DFT results

r²SCAN with HSE06 band edges run on bixbyite indium oxide, Ni dopant on an In site (NiIn), substitutional 8a site bonded to 6 O, mean bond length at the site 2.18 Å, atoms exchanged with the pure elemental phases (remark: not checked against measurements) finished: defect formation energy E^f for a mid-gap Fermi level = 2.43 eV, equilibrium charge state for a mid-gap Fermi level = 1 e
ωB97M-V//ωB97X-D3(BJ) run on gas-phase DEA reaction IrCl4 + e⁻ → IrCl3⁻ + Cl (remark: not checked against measurements; a ground state's spin is unsure) finished: reaction threshold energy from thermochemistry at 0 K = -1.47 eV
HSE06-D3(BJ)//r²SCAN+rVV10 run on amorphous SiO2 with 4.1 OH per nm², reaction O-H* + SiH(NMe2)3 → O-SiH(NMe2)2* + HNMe2 (SiH(NMe2)3 = tris(dimethylamino)silane) at a full inhibitor layer of (dimethylamino)trimethylsilane (bound by SiMe3(NMe2) + H* → SiC3H9* + C2H7N; 2.8 per nm²), less one molecule per cell,, 1.45 nm² cell (remark: not checked against measurements; one patch of a glass that a learned potential made; the slab has a lower form) finished: energy of the separated products relative to the separated reactants = -0.93 eV
HSE06 hybrid DFT run on alpha-quartz GeO2 in P3121, F on O's site next to a vacancy of Ge, in its lowest form at each charge (remark: the supercell may bias an open shell's anisotropy; its two charges lie on unlike sites or axes; not checked against measurements) finished: thermodynamic transition level ε(0/-1) relative to the valence band maximum at a hydrostatic volumetric strain of -1.5% = 2.999 eV, thermodynamic transition level ε(0/-1) relative to the valence band maximum at a hydrostatic volumetric strain of +1.5% = 3.014 eV, Fermi level above E_V at which the stable charge state changes between 0 and -1, with +2% biaxial strain in the (001) plane = 3.020 eV, Fermi level above E_V at which the stable charge state changes between 0 and -1, for the lowest-energy defect orientation at -1% strain under uniaxial stress along [100] = 3.014 eV, Fermi level above E_V at which the stable charge state changes between 0 and -1, for the lowest-energy defect orientation at +1% strain under uniaxial stress along [100] = 3.002 eV
r2SCAN meta-GGA run on rutile SnO2 in P42/mnm, Ga on Sn's site, charge -1, atom: Sn with 6 O at 2.05 to 2.09 Å, 3.1 Å from the defect finished: ground-state partial charge on tin from Bader analysis = 2.57 e, defect-induced change in the Bader charge on tin = -0.01 e
r²SCAN + SOC run on LaAu in Cmcm, r2SCAN structure, axes a < c < b finished: (ρ₀λ)_a, constant mean free path = 16.0 ×10⁻¹⁶ Ω m², (ρ₀λ)_b, constant mean free path = 19.6 ×10⁻¹⁶ Ω m², resistivity–mean free path product for transport along c, constant-λ approximation = 18.9 ×10⁻¹⁶ Ω m², ρλ product (constant mean free path, from the direction-averaged conductivity) = 18.0 ×10⁻¹⁶ Ω m²
PBE0-D3(BJ) run on gas-phase reaction ScCp2(hmds) → ScCp2 + hmds, hmds: bis(trimethylsilyl)amido finished: length of the Sc-N bond to the dissociating ligand before dissociation = 2.062 angstrom, Σ(Wiberg-Mayer bond orders) to the leaving ligand = 0.69, relaxed force constant of the cleaved bond, before cleavage = 175 N/m, QTAIM charge of the leaving ligand in the reactant = -0.69 e, vertical bond dissociation energy, electronic energy only = 463 kJ/mol
PBEsol on rescaled r²SCAN geometries run on Ir (iridium) in Fm-3m, suspended (111)-oriented film, 0.67 nm in thickness,, 3-atomic-layer slab, ordered Cl adsorption on the top side at a coverage of 7.8 × 10¹⁴ atoms/cm², conduction along [1-21] at 300 K (remark: not checked against measurements; the adsorbed atoms are so close that they probably repel and overlap) finished: ballistic conductance per unit width = 14.3 G₀/nm, ballistic conductance per unit area = 1.67 ×10¹⁵ S/m², ballistic conductance per unit area relative to bulk = 0.823, relative conductivity σ/σ_bulk (constant-τ approximation, same τ for both) = 0.613, G_bal/G_bal,clean along the same crystal direction = 0.802
r²SCAN+rVV10 run on one Ti atom on free-standing monolayer h-BN with a divacancy, where it lands finished: Q_B(Ti) = 1.47 e, Hirshfeld atomic spin moment, Ti = 1.40 Bohr magnetons, total magnetic moment = 2 Bohr magnetons, nearest-neighbor Ti–N distance = 1.93 angstrom, nearest-neighbor Ti–B distance = 2.35 angstrom
HSE06 at r²SCAN's lattice run on β-Si3N4 in P63/m, Al on Si's site next to interstitial H, charge 0, C1 symmetry, local vibrational mode: the 3rd highest of 5, a bend or wag of H across its bond to N finished: harm. freq. = 1243 cm⁻¹
rev-vdW-DF2 on r²SCAN+rVV10 geometries run on vitreous Al2O3, reaction Al-O + CH3OH → Al-OCH3 + H-O of one molecule with one Al-O bond, for a single typical 1.91 Å bond, target Al 5-fold coordinated by O, leaving O 4-fold by Al at 91°, 92° and 156° to the bond (remark: barely checked against measurements; a learned potential made the glass; other bonds change too; probably about 0.2 eV too low, to judge by coupled cluster on molecules; the search is unsure in glasses with a metal; the attacked bond doesn't fully break; includes a lasting rearrangement of the glass) finished: E_TS (vs. free gas + empty glass) = 4.42 eV
HSE06+rVV10 on r²SCAN+rVV10 geometries run on one Sr atom on a substrate-free 1H-WS2 single layer with an isolated S vacancy in the upper atomic plane of S (remark: not checked against measurements; assumes that the spin changes freely) finished: penetration barrier from above, relative to the landing site = 10.15 eV, ΔE‡ for upward passage through the sheet, relative to the landing site on the lower face = 8.52 eV
optB88-vdW//rev-vdW-DF2 run on NH3 adsorbed on Rh(111) precovered with 1.3 acac per nm², 1.57 nm² cell, acac: acetylacetonate (remark: the same calculation in rev-vdW-DF2 missed its lab check on clean surfaces) finished: adsorbate binding energy (negative = attractive) = -1.30 eV
ωB97M-V//ωB97X-D3(BJ) run on gas-phase ligand exchange SiH3N(CH3)2 + Al(C2H5)3 → SiH3CH2CH3 + Al(N(CH3)2)(C2H5)2 (remark: not checked against measurements) finished: ΔH of reaction at 298 K = -52.0 kJ/mol, reaction Gibbs energy Δ_rG at 100 °C and 1 bar = -51.0 kJ/mol, reaction Gibbs energy Δ_rG at 200 °C and 1 bar = -51.2 kJ/mol, reaction Gibbs energy Δ_rG at 300 °C and 1 bar = -51.4 kJ/mol, reaction Gibbs energy Δ_rG at 400 °C and 1 bar = -51.7 kJ/mol
r²SCAN+rVV10//rev-vdW-DF2 run on an adlayer of MeCp on Hf/N-terminated HfN(100), 1.03 nm² cell (remark: not checked against measurements; a forced packing, past saturation; the program warned about an electronic state) finished: integral formation energy per adsorbate at 4.9 nm⁻², CH4(g)/H2(g) references = 6.29 eV
RPBE run on Co (cobalt) in P63/mmc, N hopping between interstitial positions, FM state, at the energy maximum along the 3D migration path, N 4-fold coordinated to Co finished: shortest N-Co interatomic distance = 1.73 angstrom, distance from N to the nearest ideal Co lattice site = 1.41 angstrom, nitrogen hopping distance = 1.51 angstrom
RPBE//rev-vdW-DF2 run on surface dissociation step HCHO* + * → CH2* + O* on Al/Sc-terminated Al3Sc(111) finished: activation energy from the adsorbed reactant = 0.73 eV, E_a,app (from the gas-phase reactant) = -0.70 eV
r²SCAN ΔSCF on r²SCAN+rVV10 geometries run on bare Ru(0001) slab, C atom (in C6H18HfN3; bonded to 3 H and N; C-N 1.44 Å) of the adsorbed product of the step Hf(NMe2)4 → Hf(NMe2)3* + NMe2*, θ = 0.99 nm⁻² (remark: not checked against measurements; the product may have lower forms) finished: initial-state C 1s binding-energy shift vs. C bound to 3 H and N in gas-phase TDMAH, after adding the adsorbate-free substrate's work function = 1.46 eV
scalar-relativistic Hartree-Fock run on P + P system (two neutral atoms in free space), CM-frame energies, classical scattering off the repulsive wall of the lowest electronic state found (remark: not checked against measurements) finished: elastic momentum-transfer cross section Q_m at 100 eV = 3.07 Å², elastic momentum-transfer cross section Q_m at 300 eV = 1.62 Å², elastic momentum-transfer cross section Q_m at 1000 eV = 0.731 Å², elastic momentum-transfer cross section Q_m at 3000 eV = 0.299 Å²
r2SCAN meta-GGA run on indium zinc oxide (amorphous, 1 In per 3 Zn), metal with a share of the trapped electrons at an O vacancy holding one H (charge -1; with two electrons trapped on metals) (remark: such values missed their lab check, which had only other elements; a learned potential made the glass; most sites may ionize in a larger cell; some sites include a lasting rearrangement of the glass; most sites are probably less stable than at charge +1) finished: mean absolute nuclear quadrupole coupling constant C_Q of indium-115 across 5 sites where that atom is indium = 196 MHz, lowest absolute value of C_Q(¹¹⁵In) across 5 sites occupied by indium = 161 MHz, largest ¹¹⁵In NMR quadrupolar coupling magnitude C_Q among 5 sites where the atom in question is indium = 250 MHz, standard deviation (1σ) of the magnitude of the ¹¹⁵In quadrupolar coupling constant C_Q over 5 In sites = 36 MHz
r²SCAN on HSE06 geometries run on monoclinic hafnium oxide in P21/c, Mo dopant on a Hf site (MoHf), charge -2, spin 1, about C1 symmetry, nucleus: O with 3 Hf at 2.07 to 2.12 Å, 2.65 Å from the atom with the most spin (remark: this charge is never the stable one) finished: electric quadrupole interaction constant eQV_zz/h of O-17 = 1.40 MHz, Voronoi spin population of the atom = 0.052 electrons
RPBE run on O vacancy near the interface of SiO2 on the polar faces of 4H-SiC, 3.1 Å into the amorphous SiO2 from interface 1, the Si face, (0001), of 4H-SiC against SiO2, total charge 0, reaction: Si-Si + H2 → Si-H + H-Si (remark: one path at one site in one model; not checked against measurements) finished: forward activation energy = 1.52 eV, reverse energy barrier = 2.31 eV, E_FS − E_IS = -0.79 eV
harmonic transition-state theory on optB88-vdW//rev-vdW-DF2 run on reaction RuCp2* → Ru(cyclo[CCHCHCHCH])(Cp)* + H* on Al-terminated RuAl(100) (remark: the same calculation in rev-vdW-DF2 missed its lab check on barriers; the barrier may be too low, as DFT didn't follow the whole path) finished: log10(k_1/s⁻¹), forward step, T = 200 °C = 3.2, log10(k_1/s⁻¹), forward step, T = 300 °C = 4.8, log10(k_1/s⁻¹), forward step, T = 400 °C = 5.9, log10 of the site-normalized backward rate constant in s⁻¹ at unit coverages, 300 °C = -10.4, log10 of the reactive sticking coefficient at 300 °C = -5.9
r²SCAN+rVV10 on rescaled rev-vdW-DF2 geometries run on single N-for-W substitution 3.1 Å under the terminating Si plane of tetragonal WSi2(112), N moves off-site on relaxation (remark: the same calculation in rev-vdW-DF2 missed its lab check on pure metals; metastable, as a structure with a displaced host atom lies lower) finished: N-on-W defect formation energy E_f (chemical potentials: gas-phase NH3 − 3/2 H2 for N, elemental solid for W) = 3.49 eV, E_seg (vs. equivalent site 5.1 Å deep, negative when this site is preferred) = -1.28 eV
DD-PBE0 on HSE06 geometries run on monoclinic zirconia, O vacancy (VO), charge -1, spin 1/2, on the O site with 4 Zr at a mean 2.21 Å, about C1 symmetry, nucleus: Zr with 6 O at 2.07 to 2.26 Å, 3.43 Å from the atom with the most spin (remark: hardly checked against measurements for such a metal; much of the isotropic part may be the PAW potential's error; the isotropic part is numerically unsure by about 3 MHz; the orbital term is left out, and may be large; the isotropic part lacks core polarization) finished: ⁹¹Zr isotropic hyperfine coupling constant = -15.4 MHz
r2SCAN meta-GGA run on gallium zinc oxide (amorphous, 1 Ga per 2 Zn), Zn atom (bonded to 4 O at 1.88 to 2.04 Å), sample 2, generated by quenching, no defect introduced (remark: such values missed their lab check; a learned potential made the glass) finished: ⁶⁷Zn NMR quadrupolar coupling parameter C_Q = 30.5 MHz, quadrupole asymmetry parameter η = 0.56
ωB97M-V//ωB97X-D3(BJ) run on the gas-phase abstraction Ni(dmap)2 + H → Ni(CH3N(CH3)CH2C(CH3)O)(dmap) + H2, dmap: 1-dimethylamino-2-propoxide (remark: this method missed its lab check on transition metals' reaction enthalpies) finished: ΔH of reaction at 298 K = -93.6 kJ/mol, reaction Gibbs energy Δ_rG at 100 °C and 1 bar = -116.3 kJ/mol, reaction Gibbs energy Δ_rG at 200 °C and 1 bar = -121.8 kJ/mol, reaction Gibbs energy Δ_rG at 300 °C and 1 bar = -127.2 kJ/mol, reaction Gibbs energy Δ_rG at 400 °C and 1 bar = -132.5 kJ/mol
r2SCAN meta-GGA run on gallium zinc oxide (amorphous, 5 Ga per 1 Zn), Ga atom (bonded to 5 O; 3.58 Å from the defect) at an O vacancy holding one H (charge -1; as H on metal; the missing O was bonded to 3 Ga; nearest metals Ga at 1.6 Å, Ga at 1.8 Å, Ga at 2.1 Å, Ga at 3.4 Å and Ga at 3.4 Å) (remark: such values missed their lab check; a learned potential made the glass; metals trap two of the electrons, and in HSE06 such forms are almost never as stable as charge +1) finished: C_Q (e²qQ/h) of ⁷¹Ga = -13.6 MHz, quadrupole asymmetry parameter η = 0.75
r2SCAN meta-GGA run on a-In–Ga–Zn–O with cation ratio In:Ga:Zn = 1:2:1, O atom (bonded to 1 In and 2 Ga; 3.53 Å from the defect) at interstitial H (charge +1; as a hydroxyl; nearest metals Ga at 2.4 Å, Zn at 2.7 Å, In at 2.7 Å, Ga at 2.8 Å and In at 3.0 Å) (remark: not checked against measurements; a learned potential made the glass; without the cell's charged background, about 0.2 eV higher per unit of positive charge; with the core hole its sign may differ) finished: O 1s binding energy shift without final-state effects, relative to the O average in the defect-free film = 0.34 eV, defect-induced initial-state shift in the O 1s binding energy of the same atom = 0.10 eV
DFT (PBEsol) run on interstitial O at the Si-terminated CoSi2(111)/Si-terminated 3C-SiC(111) coincidence interface, interfacial solute density of one atom per 1.10 nm², 9:13 surface cells in coincidence at 13.9°, SiC side strained by 1.5% and 1.5% (remark: the same calculation in r2SCAN missed its lab check; an idealized interface, with no sites tried inside the SiC; includes a transfer of charge that parted faces wouldn't have) finished: change in ideal work of separation per segregant atom, Rice-Wang thermodynamic model, segregant on the SiC fracture surface (negative if embrittling) = -1.36 eV
r²SCAN+rVV10//rev-vdW-DF2 run on MoOI* → MoI* + O* on Mo(321) (remark: this method puts whole depositions too far uphill) finished: ΔE_r (each adsorbed species calculated separately) = 0.07 eV
harmonic transition-state theory on optB88-vdW//rev-vdW-DF2 run on scission of surface-bound CH2OH into surface-bound CH2 and OH on W(110) (remark: the same calculation in rev-vdW-DF2 missed its lab check on barriers) finished: log10(k_1/s⁻¹), forward step, T = 200 °C = 11.6, log10(k_1/s⁻¹), forward step, T = 300 °C = 11.9, log10(k_1/s⁻¹), forward step, T = 400 °C = 12.1, log10 of the site-normalized backward rate constant in s⁻¹ at unit coverages, 300 °C = -3.4